Computed values

Formula	Symmetry	Case	measured	Theory	Remark	Result
ordered W0.5Mo0.5O3	Amm2, No. 38	neutral W antisite on the Mo site, supercell size: 32 atoms	-	rev-vdW-DF2	-	average outward displacement of the defect's nearest neighbors 0.019 angstrom; largest atomic shift in the host crystal 0.035 angstrom
ordered BaSe1.5S0.5	P1, No. 1	-	-	HSE06 hybrid DFT	-	calculated VBM–CBM gap 1.6 eV
LiAsSe2	C2/m, No. 12	-	-	DFT (PBEsol)	-	lowest Γ-point phonon frequency excluding acoustic modes (imaginary reported as negative) 67.69 cm⁻¹
In3Ga2AlN6	P3m1, No. 156	Zn-for-In substitution (site 1 of 3), 16.7% Zn substitution	-	DFT (PBEsol)	-	lattice constant a 3.313 angstrom; c 16.29 angstrom; ⟨d_NN⟩ (dopant site, 4-fold coordination) 2.013 angstrom; per-atom volume change ΔV/V_0 -2.492 %
SrCO3	Pnma, No. 62	(110) facet, 5.6 Å thin film	-	PBE0@PBE	-	valence band maximum below the vacuum level 7.7 eV
3R-TaS2	R3m	sheet, 1 layer	-	PBE+D3(BJ)	-	DOS within ~0.2 eV of E_F 0.747 states/eV per atom
HfZrTiN3	Imm2, No. 44	(010) facet, 4.4 Å thin film	-	r2SCAN meta-GGA	-	workfunction 2.6 eV
BaCuCoAs2	I-4m2, No. 119	(100) facet, 8.3 Å thin film	-	DFT (PBE)	-	calculated VBM–CBM gap 0.0 eV
Ni2AuAg	C2/m, No. 12	(010) facet, 8.3 Å thin film	-	r2SCAN meta-GGA	doubtful	workfunction 4.4 eV
rhombohedral BiAlO3	R3c	(11-20) surface, 8.0 Å film	-	optB88-vdW	-	calculated VBM–CBM gap 2.1 eV
Nb6CdIn	Pm-3, No. 200	-	-	DFT-LDA	doubtful: the cell and its end members may not have kept one structure	formation energy referenced to the Pm-3n phases of Nb3In and Nb3Cd 4.526 meV per atom
Au2Pb	I4_1/amd, No. 141	ε_biaxial = -0.8%, strain plane (001)	-	DFT (PBEsol)	-	calculated energy gap between occupied and unoccupied states 0.000 eV
MgCd4S4Te	I-4m2, No. 119	(100) facet, 4.3 Å thin film	-	DFT (PBE)	-	conduction band minimum below the vacuum level 3.7 eV
KNaTiF6	F-43m, No. 216	Rb-for-K substitution, 1/4 substitution	-	LAK	doubtful: it includes the strain energy of another functional's geometry	ΔE_sub -0.1 eV
ordered SnS1.5Se0.5	Cm, No. 8	-	-	PBEsol+D3(BJ)	doubtful	electron band mass 0.34 m_0
awaruite (Ni3Fe)	-	-	a = 3.54 Å (L1_2)	DFT (PBEsol)	-	lattice constant a 3.488 angstrom
TaMoN2	Imm2, No. 44	-	-	DFT (PBEsol)	-	DOS within ~0.2 eV of E_F 0.394 states/eV per atom
As2Se3	C2/m, No. 12	nanosheet, 2L	-	HSE06 hybrid DFT	-	valence band maximum below the vacuum level 5.5 eV
Zn4Hf3ZrO12	R3, No. 146	-	-	SevenNet-l3i5 (machine-learned potential)	-	shear sound speed (polycrystalline) 3.024 km/s; Debye temperature from elastic wave velocities 439.5 K
LiLa2TaO6	P21/c	(010) surface, 11.5 Å film	-	DFT (PBEsol)	-	average distance from each atom to its closest neighbor 2.034 angstrom; height difference between the highest and lowest nuclei in the film 10.64 angstrom; minimum nearest-neighbour distance 1.857 angstrom
PbSi5Ge4C2	Cm, No. 8	-	-	PET-MAD-S 1.6 (machine-learned potential)	-	E_f 0.3 eV atom⁻¹
φ-AgIn2	I4/mcm, No. 140	neutral In antisite on the Ag site, supercell size: 24 atoms	-	DFT (PBE)	-	average outward displacement of the defect's nearest neighbors 0.078 angstrom; largest atomic shift in the host crystal 0.095 angstrom
Cd4SSeTe2	Cm, No. 8	(010) facet, 11.0 Å thin film	-	DFT (PBEsol)	-	conduction band minimum below the vacuum level 4.3 eV
AuAlGa	F-43m	(110) surface, 4.3 Å film	-	r2SCAN+D3(BJ)	-	workfunction 4.6 eV